With ωB97X-D3(BJ), we obtain for gaseous Sb2⁻ (doublet, anion of: diantimony) an antimony–antimony distance of 2.500 angstrom.